Relaxed structures from a DFT study of Pb on In's site in In3AlAs4 (P-43m)

They can include metastable forms and reference structures, such as a clean host or a free molecule. Learned potentials proposed many of the starting structures, and made any amorphous part.

A periodic cell (Al6As24In17Pb, charge +1), relaxed in r2SCAN+rVV10:
48
Lattice="-5.9727 -5.9727 5.9727 -5.9727 5.9727 5.9727 -5.9727 0 -11.9455" pbc="T T T"
As -7.456 1.399 -7.365
In -8.937 -2.953 -5.994
Al -11.925 0.014 -5.988
Al -5.939 -0.006 -5.967
In -8.98 3.025 -5.948
As -10.456 -4.58 -4.577
As -7.382 -1.429 -4.548
As -10.514 1.431 -4.54
As -4.541 1.434 -4.535
Pb -11.942 -2.99 -2.988
In -8.925 0.022 -3.015
In -2.988 -0.005 -2.986
In -11.945 2.988 -2.987
In -5.965 2.985 -2.977
As -10.462 -1.393 -1.401
As -4.539 -1.429 -1.43
As -13.373 1.43 -1.433
As -7.401 1.432 -1.427
As -10.511 4.534 -1.433
In -8.933 -3.015 0.017
Al -11.962 0.015 0.015
Al -5.976 -0.008 -0.006
Al -0.03 -0.005 -0.008
In -8.955 2.983 0.004
As -13.366 -1.429 1.44
As -7.402 -1.428 1.43
As -10.503 1.421 1.428
As -4.563 1.431 1.432
As -7.406 4.543 1.431
In -5.976 -2.989 2.978
In -14.901 -0.012 3.025
In -8.955 -0.006 2.988
In -3.007 -0.012 2.951
In -11.923 2.986 2.981
In -5.99 2.985 2.987
As -7.403 -4.541 4.534
As -10.511 -1.426 4.545
As -4.545 -1.429 4.534
As -13.348 1.435 4.543
As -7.407 1.423 4.547
As -4.561 4.546 4.546
In -8.984 -3.018 5.955
Al -11.94 -0.008 5.982
In -8.962 2.983 5.968
As -7.453 -1.396 7.372
As -10.513 1.431 7.401
As -7.402 4.534 7.403
In -8.986 0.021 8.987

A periodic cell (Al6As24In17Pb, charge -1), relaxed in r2SCAN+rVV10 with forces of up to 0.14 eV/Å left:
48
Lattice="-5.9727 -5.9727 5.9727 -5.9727 5.9727 5.9727 -5.9727 0 -11.9455" pbc="T T T"
As -7.479 1.28 -7.288
In -8.956 -3.009 -5.97
In -8.961 2.965 -5.977
Al -5.996 -0.054 -5.919
As -10.443 -4.69 -4.655
As -7.416 -1.467 -4.492
As -10.534 1.436 -4.539
As -4.537 1.413 -4.546
Pb -11.932 -2.983 -2.975
In -8.952 0.031 -2.979
In -2.989 -0.015 -2.988
In -11.945 2.995 -2.986
In -5.981 -2.979 -2.915
As -4.535 -1.419 -1.394
As -13.353 1.436 -1.435
As -7.374 1.451 -1.436
As -10.518 4.548 -1.428
As -10.425 -1.285 -1.288
In -8.953 -2.96 0.03
Al -5.972 0.01 0.009
Al -11.927 0.051 0.05
In -8.972 2.974 -0.015
As -13.35 -1.458 1.41
As -4.511 1.417 1.406
As -7.414 4.548 1.397
As -7.387 -1.413 1.46
As -10.526 1.48 1.478
In -5.955 2.994 2.913
In -11.921 -2.985 2.971
In -5.982 -2.992 2.996
In -14.906 -0.038 2.968
In -8.953 0.029 2.991
In -3.007 -0.039 2.999
As -7.406 -4.561 4.537
As -10.526 -1.408 4.519
As -7.381 1.483 4.501
As -4.527 4.508 4.493
As -4.565 -1.457 4.562
As -13.406 1.42 4.565
In -8.961 -2.965 5.94
Al -5.992 0.043 5.928
Al -5.95 5.921 5.916
Al -11.953 0.009 5.966
In -8.947 2.977 5.982
As -7.477 -1.31 7.278
As -10.533 1.443 7.402
As -7.396 4.547 7.397
In -8.959 0.025 8.949

A periodic cell (Al6As24In17Pb, atomic moments summing to 0.6 μB), relaxed in r2SCAN+rVV10:
48
Lattice="-5.9727 -5.9727 5.9727 -5.9727 5.9727 5.9727 -5.9727 0 -11.9455" pbc="T T T"
As -7.469 1.336 -7.319
In -8.942 -2.979 -5.983
In -8.974 2.996 -5.965
Al -5.962 -0.029 -5.941
As -10.441 -4.642 -4.625
As -7.396 -1.447 -4.521
As -10.525 1.432 -4.539
As -4.534 1.424 -4.541
As -13.373 4.541 -4.542
Pb -11.94 -2.994 -2.988
In -5.963 -2.985 -2.961
In -8.939 0.024 -2.996
In -2.986 -0.008 -2.984
In -11.942 2.991 -2.986
As -4.539 -1.424 -1.413
As -13.36 1.433 -1.433
As -7.39 1.442 -1.431
As -10.512 4.544 -1.432
As -10.445 -1.343 -1.347
In -8.94 -2.987 0.02
Al -11.944 0.029 0.032
Al -5.974 0.002 0.001
In -8.961 2.984 -0.003
As -13.358 -1.445 1.424
As -7.392 -1.422 1.444
As -10.513 1.449 1.448
As -4.541 1.426 1.422
As -7.407 4.548 1.418
In -11.932 -2.99 2.982
In -5.978 -2.989 2.989
In -14.899 -0.022 2.996
In -8.957 0.007 2.985
In -3.008 -0.021 2.977
In -5.978 2.986 2.959
As -7.405 -4.547 4.539
As -10.523 -1.42 4.53
As -4.555 -1.441 4.55
As -7.402 1.449 4.526
As -4.546 4.528 4.518
As -13.372 1.429 4.552
Al -5.974 0.029 5.945
Al -5.979 5.943 5.941
In -8.976 -2.99 5.951
Al -11.944 0 5.975
In -8.956 2.983 5.976
As -7.471 -1.348 7.324
As -10.524 1.44 7.403
In -8.973 0.027 8.968

A periodic cell (Al6As24In17Pb, charge -1), relaxed in r2SCAN+rVV10 with forces of up to 0.16 eV/Å left:
48
Lattice="-5.9727 -5.9727 5.9727 -5.9727 5.9727 5.9727 -5.9727 0 -11.9455" pbc="T T T"
In -8.959 -0.028 -8.938
As -7.417 1.366 -7.373
In -8.923 -2.992 -6.017
In -8.931 2.988 -6.009
Al -6.018 -0.025 -5.941
As -10.266 -4.878 -4.849
As -10.493 1.427 -4.576
As -7.44 -1.439 -4.497
As -4.525 1.392 -4.548
Pb -11.729 -3.07 -3.114
In -14.931 0.015 -2.966
In -2.974 -0.023 -2.984
In -5.938 2.948 -2.997
In -11.903 2.989 -3.04
In -5.991 -2.96 -2.933
In -8.984 0.022 -2.939
As -13.316 1.454 -1.471
As -4.542 -1.42 -1.404
As -7.392 1.447 -1.42
As -10.535 4.548 -1.425
As -10.482 -1.289 -1.268
In -8.972 -2.94 0.039
Al -5.977 0.004 0.003
In -8.981 2.986 -0.003
Al -11.949 0.069 0.074
As -13.33 -1.477 1.437
As -4.498 1.393 1.386
As -7.404 4.529 1.412
As -7.389 -1.411 1.461
As -10.531 1.489 1.49
In -5.951 2.927 2.901
In -5.971 -2.992 2.988
In -14.885 -0.068 3
In -8.975 0.013 2.995
As -7.404 -4.546 4.533
As -10.539 -1.423 4.53
As -7.404 1.455 4.513
As -4.553 4.465 4.459
As -4.565 -1.442 4.557
As -13.41 1.445 4.568
Al -5.977 5.883 5.877
In -8.952 -2.95 5.957
Al -11.965 0.008 5.971
Al -6.008 0.027 5.954
In -8.962 2.972 5.978
As -7.455 -1.348 7.349
As -10.529 1.43 7.403
As -7.404 4.537 7.388

A periodic cell (Al12As48In35Pb, charge +1), relaxed in r2SCAN+rVV10:
96
Lattice="5.9727 11.9455 5.9727 5.9727 5.9727 -11.9455 -5.9727 11.9455 -5.9727" pbc="T T T"
In 3.015 17.897 -14.9
As 4.54 13.37 -13.373
As 1.427 16.48 -13.375
In 2.995 14.933 -11.939
Al 0.027 17.901 -11.928
In 3.017 20.875 -11.918
As 4.489 10.559 -10.558
As 1.424 13.379 -10.521
As -1.433 16.493 -10.522
As 4.547 16.494 -10.517
As 1.428 19.348 -10.507
As 4.548 22.469 -10.513
Pb 5.974 8.965 -8.958
In 0.001 14.94 -8.959
In 5.975 14.943 -8.958
In 2.993 17.918 -8.953
In 5.973 20.901 -8.96
In 2.985 23.89 -8.954
In 5.972 26.865 -8.959
In 2.958 11.974 -8.927
In 0.003 20.907 -8.947
As 4.49 7.363 -7.362
As 1.408 10.518 -7.4
As 7.459 10.56 -7.36
As -1.429 13.372 -7.408
As 4.546 13.385 -7.4
As 1.431 16.492 -7.401
As 7.403 16.494 -7.4
As 4.545 19.35 -7.4
As 1.43 22.465 -7.396
As 7.399 22.468 -7.405
As 4.545 25.316 -7.399
Al -0.005 11.953 -5.965
Al 5.948 11.962 -5.954
In 2.984 14.938 -5.967
In 8.954 14.931 -5.98
In -2.957 14.965 -5.997
Al 0.013 17.925 -5.975
Al 5.965 17.912 -5.978
Al 11.921 17.9 -5.99
In 2.986 20.904 -5.973
In 8.93 20.873 -6
Al 5.97 23.887 -5.971
In 2.988 26.872 -5.975
In 2.96 8.992 -5.946
As -4.491 13.336 -4.583
As 1.425 7.397 -4.542
As -1.429 10.512 -4.548
As 4.547 10.518 -4.533
As 1.43 13.373 -4.545
As 7.405 13.372 -4.545
As -1.407 16.492 -4.545
As 4.545 16.49 -4.544
As 10.519 16.48 -4.544
As 7.382 19.347 -4.545
As 1.432 19.351 -4.541
As 4.541 22.465 -4.547
In 2.994 5.982 -2.985
In 0.002 8.96 -2.982
In 2.986 11.954 -2.98
In 0.018 14.935 -2.983
In 5.968 14.93 -2.99
In -2.955 17.948 -3.018
In 2.987 17.919 -2.988
In 8.931 17.894 -3.018
In 0.002 20.909 -2.988
In 5.955 20.905 -2.987
In 2.983 23.893 -2.993
As 1.427 4.544 -1.439
As 4.548 7.401 -1.425
As 1.432 10.516 -1.428
As -1.408 13.374 -1.426
As 4.548 13.375 -1.427
As 1.435 16.492 -1.426
As 7.4 16.485 -1.426
As 4.542 19.345 -1.427
As -1.422 19.351 -1.423
As 1.433 22.466 -1.426
Al 0.027 5.989 -0.017
In 2.995 8.966 -0.003
Al 0.013 11.94 0.006
Al 5.973 11.945 -0.001
In 2.99 14.931 -0.002
Al 0.004 17.913 -0.002
Al 5.971 17.917 -0.004
In 2.983 20.899 0
As 1.429 7.412 1.427
As 4.548 10.52 1.429
As 1.432 13.377 1.428
As 7.401 13.374 1.425
As 4.546 16.492 1.423
As 1.427 19.343 1.427
In 2.984 11.943 2.979
In 5.972 14.932 2.974
In 2.988 17.916 2.979
As 4.546 13.374 4.535

A periodic cell (Al12As48In35Pb, atomic moments summing to 0.6 μB), relaxed in r2SCAN+rVV10:
96
Lattice="5.9727 11.9455 5.9727 5.9727 5.9727 -11.9455 -5.9727 11.9455 -5.9727" pbc="T T T"
As 1.424 16.487 -13.372
As 4.543 19.346 -13.373
In 2.986 14.931 -11.944
Al 0.001 17.882 -11.908
Al 5.971 17.916 -11.943
In 3.003 20.9 -11.922
As 4.473 10.6 -10.602
As 1.42 13.378 -10.525
As -1.435 16.467 -10.494
As 4.544 16.49 -10.516
As 1.426 19.343 -10.511
As 7.396 19.342 -10.514
As 4.554 22.467 -10.508
Pb 5.977 8.953 -8.958
In -2.98 11.943 -8.964
In 2.971 11.967 -8.953
In 0.007 14.922 -8.955
In 5.972 14.933 -8.958
In 2.988 17.916 -8.955
In -0.001 20.903 -8.954
In 5.971 20.902 -8.959
In 2.987 23.891 -8.956
In 8.956 23.888 -8.959
In 5.973 26.872 -8.959
As 1.433 10.511 -7.401
As -1.411 13.361 -7.41
As 4.547 13.377 -7.395
As 1.43 16.485 -7.401
As 7.402 16.487 -7.399
As 4.548 19.342 -7.4
As 1.429 22.461 -7.4
As 7.392 22.461 -7.408
As 4.544 25.318 -7.399
As 4.469 7.304 -7.31
As 7.474 10.609 -7.311
Al -0.005 5.971 -5.964
Al 0.007 11.94 -5.973
In -2.965 14.93 -5.997
In 2.988 14.934 -5.969
In 8.96 14.929 -5.973
Al 0.002 17.911 -5.977
Al 5.973 17.913 -5.971
In 2.989 20.901 -5.977
In 8.944 20.895 -5.993
Al 5.971 23.886 -5.975
In 2.984 26.87 -5.969
In 2.97 8.959 -5.945
Al 5.973 11.979 -5.935
As -1.415 10.506 -4.556
As -4.468 13.274 -4.639
As 1.433 19.335 -4.556
As 1.417 7.394 -4.528
As 4.546 10.52 -4.539
As 1.43 13.373 -4.544
As 7.403 13.398 -4.517
As -1.428 16.487 -4.545
As 4.546 16.489 -4.541
As 10.521 16.486 -4.546
As 7.401 19.343 -4.543
As 4.547 22.456 -4.548
In 2.986 5.97 -2.982
In -0.001 8.964 -2.987
In -2.965 11.919 -2.982
In 2.982 11.944 -2.982
In 0.001 14.929 -2.986
In 5.96 14.937 -2.966
In -2.967 17.943 -2.991
In 2.985 17.915 -2.987
In 8.938 17.888 -2.99
In 0.007 20.893 -3.008
In 5.972 20.9 -2.985
As 1.438 22.438 -1.457
As 1.425 4.541 -1.427
As -1.436 7.416 -1.444
As 4.543 7.399 -1.425
As 1.425 10.517 -1.425
As 4.537 13.368 -1.421
As 1.427 16.487 -1.427
As 7.387 16.482 -1.411
As 4.545 19.34 -1.43
As -1.413 19.358 -1.427
Al 0 6 -0.028
In 2.986 8.96 0
Al 5.972 11.941 0
In 2.98 14.927 0.003
Al 0.003 17.917 0.001
In 2.989 20.899 -0.004
Al 0.001 23.85 -0.039
As 1.425 7.403 1.427
As 4.545 10.515 1.425
As 7.399 13.367 1.43
As 4.539 16.485 1.43
As 1.43 19.346 1.428
In 2.984 11.94 2.983
In 5.971 14.928 2.985
As 4.545 13.366 4.539

A periodic cell (Al6As24In17Pb, charge +1), relaxed in HSE06:
48
Lattice="-5.9727 -5.9727 5.9727 -5.9727 5.9727 5.9727 -5.9727 0 -11.9455" pbc="T T T"
As -7.456 1.399 -7.365
In -8.937 -2.953 -5.994
Al -11.925 0.014 -5.988
Al -5.939 -0.006 -5.967
In -8.98 3.025 -5.948
As -10.456 -4.58 -4.577
As -7.382 -1.429 -4.548
As -10.514 1.431 -4.54
As -4.541 1.434 -4.535
Pb -11.942 -2.99 -2.988
In -8.925 0.022 -3.015
In -2.988 -0.005 -2.986
In -11.945 2.988 -2.987
In -5.965 2.985 -2.977
As -10.462 -1.393 -1.401
As -4.539 -1.429 -1.43
As -13.373 1.43 -1.433
As -7.401 1.432 -1.427
As -10.511 4.534 -1.433
In -8.933 -3.015 0.017
Al -11.962 0.015 0.015
Al -5.976 -0.008 -0.006
Al -0.03 -0.005 -0.008
In -8.955 2.983 0.004
As -13.366 -1.429 1.44
As -7.402 -1.428 1.43
As -10.503 1.421 1.428
As -4.563 1.431 1.432
As -7.406 4.543 1.431
In -5.976 -2.989 2.978
In -14.901 -0.012 3.025
In -8.955 -0.006 2.988
In -3.007 -0.012 2.951
In -11.923 2.986 2.981
In -5.99 2.985 2.987
As -7.403 -4.541 4.534
As -10.511 -1.426 4.545
As -4.545 -1.429 4.534
As -13.348 1.435 4.543
As -7.407 1.423 4.547
As -4.561 4.546 4.546
In -8.984 -3.018 5.955
Al -11.94 -0.008 5.982
In -8.962 2.983 5.968
As -7.453 -1.396 7.372
As -10.513 1.431 7.401
As -7.402 4.534 7.403
In -8.986 0.021 8.987

A periodic cell (Al6As24In17Pb, net moment 1 μB), relaxed in HSE06:
48
Lattice="-5.9727 -5.9727 5.9727 -5.9727 5.9727 5.9727 -5.9727 0 -11.9455" pbc="T T T"
As -7.469 1.336 -7.319
In -8.942 -2.979 -5.983
In -8.974 2.996 -5.965
Al -5.962 -0.029 -5.941
As -10.441 -4.642 -4.625
As -7.396 -1.447 -4.521
As -10.525 1.432 -4.539
As -4.534 1.424 -4.541
As -13.373 4.541 -4.542
Pb -11.94 -2.994 -2.988
In -5.963 -2.985 -2.961
In -8.939 0.024 -2.996
In -2.986 -0.008 -2.984
In -11.942 2.991 -2.986
As -4.539 -1.424 -1.413
As -13.36 1.433 -1.433
As -7.39 1.442 -1.431
As -10.512 4.544 -1.432
As -10.445 -1.343 -1.347
In -8.94 -2.987 0.02
Al -11.944 0.029 0.032
Al -5.974 0.002 0.001
In -8.961 2.984 -0.003
As -13.358 -1.445 1.424
As -7.392 -1.422 1.444
As -10.513 1.449 1.448
As -4.541 1.426 1.422
As -7.407 4.548 1.418
In -11.932 -2.99 2.982
In -5.978 -2.989 2.989
In -14.899 -0.022 2.996
In -8.957 0.007 2.985
In -3.008 -0.021 2.977
In -5.978 2.986 2.959
As -7.405 -4.547 4.539
As -10.523 -1.42 4.53
As -4.555 -1.441 4.55
As -7.402 1.449 4.526
As -4.546 4.528 4.518
As -13.372 1.429 4.552
Al -5.974 0.029 5.945
Al -5.979 5.943 5.941
In -8.976 -2.99 5.951
Al -11.944 0 5.975
In -8.956 2.983 5.976
As -7.471 -1.348 7.324
As -10.524 1.44 7.403
In -8.973 0.027 8.968

A periodic cell (Al6As24In17Pb, charge -1), relaxed in HSE06:
48
Lattice="-5.9727 -5.9727 5.9727 -5.9727 5.9727 5.9727 -5.9727 0 -11.9455" pbc="T T T"
As -7.493 1.272 -7.278
In -8.954 -3.013 -5.977
In -8.964 2.961 -5.971
Al -6.003 -0.058 -5.914
As -10.427 -4.701 -4.67
As -7.422 -1.474 -4.486
As -10.533 1.435 -4.535
As -4.537 1.411 -4.54
Pb -11.931 -2.984 -2.977
In -8.949 0.033 -2.974
In -2.986 -0.017 -2.987
In -11.943 2.994 -2.987
In -5.985 -2.98 -2.913
As -4.536 -1.422 -1.399
As -13.353 1.436 -1.439
As -7.374 1.458 -1.434
As -10.52 4.544 -1.424
As -10.41 -1.272 -1.273
In -8.953 -2.961 0.037
Al -5.967 0.014 0.009
In -8.968 2.977 -0.012
Al -11.923 0.057 0.056
As -13.353 -1.456 1.413
As -4.504 1.423 1.408
As -7.41 4.547 1.403
As -7.383 -1.415 1.459
As -10.521 1.488 1.485
In -5.952 2.991 2.914
In -11.924 -2.984 2.968
In -5.983 -2.988 3.002
In -14.911 -0.043 2.968
In -8.955 0.021 2.987
In -3.005 -0.044 3.001
As -7.403 -4.562 4.535
As -10.531 -1.411 4.516
As -7.391 1.486 4.491
As -4.519 4.5 4.485
As -4.564 -1.454 4.561
As -13.411 1.423 4.563
In -8.96 -2.964 5.933
Al -5.996 0.051 5.923
Al -5.944 5.913 5.912
Al -11.954 0.012 5.966
In -8.948 2.978 5.98
As -7.493 -1.296 7.263
As -10.536 1.454 7.403
As -7.397 4.542 7.396
In -8.961 0.028 8.943

A periodic cell (Al6As24In17Pb, charge +1), relaxed in DD-RSH-CAM:
48
Lattice="-5.9727 -5.9727 5.9727 -5.9727 5.9727 5.9727 -5.9727 0 -11.9455" pbc="T T T"
As -7.456 1.399 -7.365
In -8.937 -2.953 -5.994
Al -11.925 0.014 -5.988
Al -5.939 -0.006 -5.967
In -8.98 3.025 -5.948
As -10.456 -4.58 -4.577
As -7.382 -1.429 -4.548
As -10.514 1.431 -4.54
As -4.541 1.434 -4.535
Pb -11.942 -2.99 -2.988
In -8.925 0.022 -3.015
In -2.988 -0.005 -2.986
In -11.945 2.988 -2.987
In -5.965 2.985 -2.977
As -10.462 -1.393 -1.401
As -4.539 -1.429 -1.43
As -13.373 1.43 -1.433
As -7.401 1.432 -1.427
As -10.511 4.534 -1.433
In -8.933 -3.015 0.017
Al -11.962 0.015 0.015
Al -5.976 -0.008 -0.006
Al -0.03 -0.005 -0.008
In -8.955 2.983 0.004
As -13.366 -1.429 1.44
As -7.402 -1.428 1.43
As -10.503 1.421 1.428
As -4.563 1.431 1.432
As -7.406 4.543 1.431
In -5.976 -2.989 2.978
In -14.901 -0.012 3.025
In -8.955 -0.006 2.988
In -3.007 -0.012 2.951
In -11.923 2.986 2.981
In -5.99 2.985 2.987
As -7.403 -4.541 4.534
As -10.511 -1.426 4.545
As -4.545 -1.429 4.534
As -13.348 1.435 4.543
As -7.407 1.423 4.547
As -4.561 4.546 4.546
In -8.984 -3.018 5.955
Al -11.94 -0.008 5.982
In -8.962 2.983 5.968
As -7.453 -1.396 7.372
As -10.513 1.431 7.401
As -7.402 4.534 7.403
In -8.986 0.021 8.987

A periodic cell (Al6As24In17Pb, net moment 1 μB), relaxed in DD-RSH-CAM:
48
Lattice="-5.9727 -5.9727 5.9727 -5.9727 5.9727 5.9727 -5.9727 0 -11.9455" pbc="T T T"
As -7.469 1.336 -7.319
In -8.942 -2.979 -5.983
In -8.974 2.996 -5.965
Al -5.962 -0.029 -5.941
As -10.441 -4.642 -4.625
As -7.396 -1.447 -4.521
As -10.525 1.432 -4.539
As -4.534 1.424 -4.541
As -13.373 4.541 -4.542
Pb -11.94 -2.994 -2.988
In -5.963 -2.985 -2.961
In -8.939 0.024 -2.996
In -2.986 -0.008 -2.984
In -11.942 2.991 -2.986
As -4.539 -1.424 -1.413
As -13.36 1.433 -1.433
As -7.39 1.442 -1.431
As -10.512 4.544 -1.432
As -10.445 -1.343 -1.347
In -8.94 -2.987 0.02
Al -11.944 0.029 0.032
Al -5.974 0.002 0.001
In -8.961 2.984 -0.003
As -13.358 -1.445 1.424
As -7.392 -1.422 1.444
As -10.513 1.449 1.448
As -4.541 1.426 1.422
As -7.407 4.548 1.418
In -11.932 -2.99 2.982
In -5.978 -2.989 2.989
In -14.899 -0.022 2.996
In -8.957 0.007 2.985
In -3.008 -0.021 2.977
In -5.978 2.986 2.959
As -7.405 -4.547 4.539
As -10.523 -1.42 4.53
As -4.555 -1.441 4.55
As -7.402 1.449 4.526
As -4.546 4.528 4.518
As -13.372 1.429 4.552
Al -5.974 0.029 5.945
Al -5.979 5.943 5.941
In -8.976 -2.99 5.951
Al -11.944 0 5.975
In -8.956 2.983 5.976
As -7.471 -1.348 7.324
As -10.524 1.44 7.403
In -8.973 0.027 8.968

A periodic cell (Al6As24In17Pb, charge -1), relaxed in DD-RSH-CAM:
48
Lattice="-5.9727 -5.9727 5.9727 -5.9727 5.9727 5.9727 -5.9727 0 -11.9455" pbc="T T T"
As -7.487 1.272 -7.278
In -8.955 -3.012 -5.975
In -8.963 2.963 -5.973
Al -6.001 -0.057 -5.914
As -10.434 -4.702 -4.67
As -7.418 -1.471 -4.489
As -10.536 1.434 -4.538
As -4.539 1.408 -4.542
Pb -11.93 -2.984 -2.976
In -8.95 0.032 -2.976
In -2.986 -0.019 -2.987
In -11.943 2.995 -2.988
In -5.985 -2.98 -2.913
As -4.538 -1.419 -1.395
As -13.351 1.435 -1.436
As -7.372 1.454 -1.432
As -10.522 4.548 -1.421
As -10.417 -1.272 -1.273
In -8.955 -2.962 0.036
Al -5.968 0.014 0.009
In -8.969 2.976 -0.012
Al -11.925 0.057 0.056
As -13.35 -1.454 1.411
As -4.507 1.42 1.404
As -7.408 4.549 1.399
As -7.381 -1.412 1.456
As -10.525 1.485 1.482
In -5.952 2.991 2.913
In -11.924 -2.984 2.969
In -5.983 -2.988 3.001
In -14.911 -0.042 2.969
In -8.955 0.023 2.987
In -3.006 -0.043 3
As -7.401 -4.565 4.537
As -10.532 -1.408 4.519
As -7.386 1.483 4.495
As -4.523 4.504 4.488
As -4.566 -1.452 4.563
As -13.408 1.42 4.567
In -8.958 -2.965 5.934
Al -5.994 0.05 5.924
Al -5.945 5.914 5.912
Al -11.953 0.012 5.966
In -8.947 2.977 5.98
As -7.486 -1.297 7.265
As -10.538 1.45 7.401
As -7.395 4.545 7.393
In -8.96 0.028 8.945
